DFT results

## V_O–N complex near the a-HfO$_{2}$/a-InGa$_{3}$Zn$_{2}$O$_{8}$ interface, within non-crystalline HfO$_{2}$, 0.2 Å from interface no. 1
HISS results
remark: one site in one model; the glass itself may hold the carrier; includes a wider rearrangement of the stack; the same calculation in HSE06 missed its lab check
+4/+3 trap level above the valence band edge of amorphous InGa$_{3}$Zn$_{2}$O$_{8}$: 3.06 eV

## interstitial O near the interface of amorphous Al2O3 on amorphous InGa3Zn2O8, 2.4 Å into the amorphous Al2O3 from interface 1, bonded to 3 Al + 1 O at charge 0, bonded to 4 Al at charge -2
TASK results
remark: one site in one model; a metastable level in HSE06; the same calculation in HSE06 missed its lab check
0/-1 trap level above the valence band edge of amorphous InGa$_{3}$Zn$_{2}$O$_{8}$: 1.30 eV
-1/-2 trap level above the valence band edge of amorphous InGa$_{3}$Zn$_{2}$O$_{8}$: 1.37 eV